Calculated properties

DFT (r2SCAN) run on Co6ZnGa5 (Cmmm) finished: plasma frequency = 4.06 eV, r.m.s. Fermi speed = 5.48 ×10⁵ m/s, λ × ρ0 = 17.0 ×10⁻¹⁶ Ω m², lowest free-carrier plasma energy = 3.83 eV, largest principal plasma frequency = 4.22 eV, resistivity–mean free path product along the best axis = 15.5 ×10⁻¹⁶ Ω m²
DFT (r2SCAN) run on Y4Ru3Ag (P4/mmm) finished: Fermi-level DOS projected onto Y 4d orbitals (per eV per Y atom) = 0.38, Fermi-level DOS projected onto Ru 4d orbitals (per eV per Ru atom) = 0.42, Fermi-level DOS projected onto Ag 4d orbitals (per eV per Ag atom) = 0.048
r2SCAN+rVV10 run on CaCuScTe3 (P2_1/m) finished: C44 = 25.0 GPa, C55 = 21.4 GPa, C66 = 34.8 GPa, C15 = -4.3 GPa, C25 = -2.5 GPa, C35 = 5.4 GPa
DFT (r2SCAN) run on Zr4Ta3 (P6/mmm) finished: volume-normalised absorption cross-section of a small spherical particle in water over 400–700 nm = 11 μm²/μm³, volume-normalised absorption cross-section of a small spherical particle in water over 700–1350 nm = 4.1 μm²/μm³